Simulation summary

oxygen vacancy (V_O) in amorphous gallium zinc oxide with Ga:Zn = 1:5, model 2 (150 atoms/cell); HSE06 + transition-state theory with r2SCAN prefactors (remark: a learned potential made the glass; not checked against measurements); log10 of the defect diffusion coefficient in cm²/s for charge state +2 at 100 °C -24.4; log10 of the defect diffusion coefficient in cm²/s for charge state +2 at 200 °C -19.4; log10 of the defect diffusion coefficient in cm²/s for charge state +2 at 300 °C -16.2; log10 of the defect diffusion coefficient in cm²/s for charge state +2 at 400 °C -13.9
alpha-trisilicon tetranitride, Pd interstitial, dopant-favourable growth limit, μ_Pd − μ_Pd(elemental) = -0.28 eV; r2SCAN with HSE06 band edges (remark: a lower state may be missing; not checked against measurements); formation energy for EF in the middle of the band gap 3.02 eV
CCHC adsorbed on Ru(0001) precovered with 3.9 CO per nm², 1.02 nm² cell; optB88-vdW//rev-vdW-DF2 (remark: the same calculation in rev-vdW-DF2 missed its lab check on clean surfaces); energy of formation from CH₄(g) and H₂(g) 3.50 eV; ΔE_ads relative to the clean surface (positive = weaker adsorption) 0.08 eV
first transition state in the aqueous cleavage of the Si-O bond of Si(OSiH3)2(CH3)-OSiH3 (a cluster model of a low-k organosilicate) by H3PO4, 3 further explicit waters, etchant at 1 mol/L, associative path; at this point: Si-O forms; B3LYP-D4/C-PCM; Si–O_LG distance (LG: leaving group) 1.719 angstrom; magnitude of the imaginary frequency ν‡ 48 1/cm; length of the forming Si–O bond 2.087 angstrom; angle between the forming bond and the leaving-group bond 176 °
clean W(110) surface, MoOCl4 adsorbed on a full inhibitor layer of aniline (bound by aniline → C6H6N* + ½ H2; 2.0 per nm²), less one molecule per cell,, simulation cell cross-section 1.48 nm²; transition-state theory on optB88-vdW//r2SCAN+rVV10 (remark: not checked against measurements; with estimated vibrations); Arrhenius activation energy of molecular desorption at 400 °C 6.04 eV; lg(k_des/s⁻¹), molecular desorption, T = 250 °C -40.3; lg(k_des/s⁻¹), molecular desorption, T = 400 °C -27.3; lg(k_des/s⁻¹), molecular desorption, T = 550 °C -19.1
gas-phase dissociation GaMe(NH2)2⁻ → Ga(NH2)2 + CH3⁻; ωB97M-V//ωB97X-D3(BJ) (remark: not checked against measurements; the ion is at best metastable); reaction energy for dissociation at 0 K 2.94 eV
monoclinic hafnium(IV) oxide, Au interstitial, spin-polarized, total moment 1 μB at charge state +2 and 0 μB at charge state +1; HISS (remark: one charge is never the lowest (negative U); one vibration describes it poorly; the host also self-traps holes; such barriers missed their lab check, and real ones can be far lower); classical activation energy for hole capture at charge +1, from the CC diagram 0.35 eV; ΔEb for h⁺ capture (Marcus), initial charge state +1 0.09 eV
gaseous FeO2⁻, sextet, anion of: iron dioxide; B2GP-PLYP-D3(BJ)//ωB97X-D3(BJ) (remark: a ground state's spin is unsure); Eel(quartet) − Eel(sextet) 0.47 eV; sextet-to-doublet electronic energy change 0.07 eV
gas-phase reaction [BeH2]2 → 2 BeH2; ωB97M(2)//PBE0-D3(BJ) (remark: not checked against measurements); enthalpy of dissociation at 298 K 126.8 kJ mol⁻¹
Ta₂O₅ in the amorphous state, one Ar atom, most stable site in a single supercell, center 2.51 Å from the nearest unperturbed host atom, shortest guest–host distance d(Ar–O) = 2.74 Å, static; r2SCAN+rVV10 (remark: a learned potential made the glass); net Bader charge of the argon atom -0.01 e; largest shift in position of a host atom 0.25 angstrom; glass strain energy 0.15 eV
Cl loss from TiF₂Cl⁺ to give TiF₂⁺ in the gas phase; ωB97M-V//ωB97X-D3(BJ) (remark: not checked against measurements); reaction energy for dissociation at 0 K 3.21 eV
H/Ge(110) (H-capped everywhere but the reacting site), band of the bend of GeH bonded to three Ge (6 modes per cell) at the reacting site after the step H2S(g) → SH* + H* (at two bonded surface atoms (bare Ge and bare Ge)), supercell cross-section 1.4 nm²; r2SCAN+rVV10 (remark: the product may have lower forms); min. harmonic freq. in the band 559 1/cm; harmonic frequency ω of the band's highest-frequency mode 579 1/cm